Calculated properties

With HSE06, we obtain for FeSbO4 (iron antimonate) in #109 a formation enthalpy of -1.55 eV atom⁻¹.
Calculations on In2(CN2)3 in #182 with r²SCAN yield a formation enthalpy of -0.04 eV atom⁻¹.
With r2SCAN+rVV10, we obtain for BiSi3Te6 in C2/m a formation enthalpy of -0.13 eV atom⁻¹.
With r2SCAN+rVV10, we obtain for ottemannite tin sesquisulfide a formation enthalpy of -0.52 eV atom⁻¹. In experiments on Sn2S3 (Pnma), the formation enthalpy is -263.59 kJ/mol (298 K).
Calculations on InS (indium monosulfide) in #160 with r2SCAN+rVV10 yield a formation enthalpy of -0.69 eV atom⁻¹. Experimentally, InS (Pnnm) has a formation enthalpy of -32 kcal/mol (298 K).
With r²SCAN, we obtain for Ba2HgTeO6 in #12 a formation enthalpy of -1.93 eV atom⁻¹.
With r²SCAN, we obtain for CsNaCa6Ge2As2 in #10 a formation enthalpy of -0.85 eV atom⁻¹.
Calculations on CuSc7S6 in R-3 with r²SCAN yield a formation enthalpy of -1.84 eV atom⁻¹.
With rev-vdW-DF2, we obtain for La2Nd4SiTe5 in #164 a formation enthalpy of -1.37 eV atom⁻¹.
Calculations on ScTe3 in #11 with r2SCAN+D4 yield a formation enthalpy of -0.80 eV atom⁻¹.
With r²SCAN, we obtain for MgZrNb2Al3 in #187 a formation enthalpy of -0.33 eV atom⁻¹.
With r²SCAN, we obtain for KY2Pt6 in P-3m1 a formation enthalpy of -0.92 eV atom⁻¹.
Calculations on Sc2Sn3Br12 in #11 with r²SCAN yield a formation enthalpy of -1.34 eV atom⁻¹.
With r²SCAN, we obtain for Ir4Cu in #164 a formation enthalpy of 0.08 eV atom⁻¹.
Calculations on Ta5Nb4Cd3P6S6 in #189 with r²SCAN yield a formation enthalpy of -1.01 eV atom⁻¹.
Calculations on Hf16N in #164 (treated as non-magnetic) with r²SCAN yield a formation enthalpy of -0.25 eV atom⁻¹.
With r2SCAN+U, we obtain for Ag3NiF6 in #14 a formation enthalpy of -1.56 eV atom⁻¹.
Calculations on Pt13Ag2Au3B2 in #157 with r²SCAN yield a formation enthalpy of -0.09 eV atom⁻¹.
With r²SCAN, we obtain for Li23Zr12N23 in R3 a formation enthalpy of -1.28 eV atom⁻¹.
With r2SCAN+rVV10, we obtain for Sb3(AsN2)(N3)8 in #2 a formation enthalpy of 0.57 eV atom⁻¹.
Calculations on Mg2Ge3O8 in #166 with HSE06 yield a formation enthalpy of -2.06 eV atom⁻¹.
With r²SCAN, we obtain for Y2Zn3 in #63 a formation enthalpy of -0.40 eV atom⁻¹.
With r2SCAN+rVV10, we obtain for Li4Cd3Ga in P-4m2 a formation enthalpy of -0.28 eV atom⁻¹.
Calculations on MnCoAs2 in P-3m1 with r²SCAN yield a formation enthalpy of -0.34 eV atom⁻¹.